Calculated properties

Compound & Space group & Method & Remark & Result & lab value \\
\hline
Al$_{2}$Ca$_{3}$Si$_{3}$O$_{12}$ & Ia$\bar{3}$d, #230 & r²SCAN0 & - & theoretical least direct gap 8.34 eV; density 3.66 g/cm³; energy above competing phases -26 meV/atom & density = 3.59 g/cm³ (grossular, synthetic) \\
IrCdF$_{6}$ & R$\bar{3}$, #148 & r2SCAN meta-GGA & the magnetic order is undecided & magnetic moment 0.12 μB per atom & - \\
Bi$_{3}$CaO$_{6}$ (10$\bar{1}$1) surface & R$\bar{3}$, #148 & r2SCAN meta-GGA & perhaps lowered by a distortion & surface energy 0.29 J/m² & - \\
brownmillerite In$_{2}$Sr$_{2}$O$_{5}$ & Ima2, #46 & r2SCAN meta-GGA & - & formation energy -2.37 eV per atom & - \\